Computed values

Formula, System, Method, Remark, BE(Co 2p3/2) relative to the Fermi edge with single-line experimental calibration [eV]
bare Co(0001), "surface Co atom (bonded to 9 Co, and to N of the adsorbate; 0.2 Å above the adsorbate-free surface's top heavy atom) beside intact adsorbed NH3, coverage 1.19 per nm²", PBEsol ΔSCF on r2SCAN+rVV10 geometries, "its calibration, in a metal, may not carry over; about the mean of a spin-split line", 778.25